Computed values

Within HSE06-D3(BJ)//r2SCAN+rVV10, the reaction [CH3O3S]* + Ru(tmm)(CO)3 → [CH3O3S]Ru(tmm)(CO)2* + CO (Ru(tmm)(CO)3 = tricarbonyl(trimethylenemethane)ruthenium) at a full inhibitor layer of methanesulfonic acid (bound by MeSO3H + NH2* → CH3SO3* + NH3; 3.4 per nm²) on amorphous Si3N4, surface groups: 4.3 NH2/nm² + 4.3 NH/nm² (1.16 nm² supercell) (remark: not checked against measurements; its edge-sharing tetrahedra may be unusually reactive; one patch of a glass that a learned potential made; the slab has a lower form) is found to have a reaction energy (from the separated reactants to the adsorbed products) of 0.92 eV and a reaction energy (from the separated reactants to the separated products) of 1.08 eV. Within optB88-vdW//r2SCAN+rVV10, the reaction [C6H17N2Si]* + Mo(NtBu)2(NMe2)2 → NMe2* + [C6H17N2Si]Mo(NtBu)2(NMe2)* (Mo(NtBu)2(NMe2)2 = bis(tert-butylimido)bis(dimethylamido)molybdenum) at a full inhibitor layer of bis(dimethylamino)dimethylsilane (bound by SiMe2(NMe2)2 → SiC6H17N2* + ½ H2; 2.0 per nm²) on clean molybdenum (110) surface (1.54 nm² supercell) (remark: not checked against measurements) is found to have a reaction energy (from the separated reactants to the adsorbed products) of 0.75 eV. Within r2SCAN+rVV10, the reaction Bi (second layer) + Si (top layer) → Bi (top layer) + Si (second layer) (direct exchange between the top two layers; the two bonded atoms swap places directly, with no adatom or vacancy to help) on clean Si(001)-2x1 with its in-plane lattice constant changed by −1.5% (2.29 nm² surface cell) (remark: not checked against measurements) is found to have a reaction energy of -1.70 eV. Within r2SCAN+rVV10, the reaction Ru(C6H6)(chd) → C12H13Ru* + H* (by C-H scission; Ru(C6H6)(chd) = (benzene)(1,3-cyclohexadiene)ruthenium) at a full inhibitor layer of bis(dimethylamino)dimethylsilane (bound by SiMe2(NMe2)2 → SiC6H17N2* + ½ H2; 1.9 per nm²) on clean ruthenium (0001) surface (1.57 nm² supercell) (remark: not checked against measurements; the inhibitors move aside, over an unknown barrier) is found to have a reaction energy (from the separated reactants to the adsorbed products) of -0.66 eV. The reaction [C2H5O]* + MoCl5 → Cl* + [C2H5O]MoCl4 at a full inhibitor layer of ethanol (bound by EtOH + OH* → C2H5O* + H2O; 5.6 per nm²), less one molecule per cell, on Cu2O(100) with a bridging OH density of 5.6 nm⁻², as a model of the native oxide on Cu (1.43 nm² supercell) was studied in HSE06-D3(BJ)//r2SCAN+rVV10 (remark: not checked against measurements; other bonds change too), where its reaction energy (from the separated reactants to the separated products) equals -0.98 eV. Within RPBE//rev-vdW-DF2, the formation of cyclo[C(CH2CH3)(SiI2)CHCHCHCH]* and I* from cyclo[C(CH2CH3)(SiI3)CHCHCHCH]* on the Si termination of IrSi(011) (lattice constants b < a < c) (remark: not checked against measurements) is found to have a reaction energy (each species adsorbed separately) of -1.66 eV. Within RPBE//rev-vdW-DF2, the reaction Ru(acac)2* + H* → Ru(acac)* + Hacac* on Al-terminated RuAl(100) (Hacac: acetylacetone (enol), acac: acetylacetonate) (remark: this method puts whole depositions too far uphill) is found to have a reaction energy (each species adsorbed separately) of 0.25 eV. Within optB88-vdW//r2SCAN+rVV10, the reaction Si-H* + MoOCl4 → Si-(MoOCl4·H)* on α-cristobalite SiO2(101) surface with 4.9 Si-H groups per nm² (1.63 nm² supercell) (remark: not checked against measurements) is found to have a reaction energy (from the separated reactants to the adsorbed products) of -0.53 eV.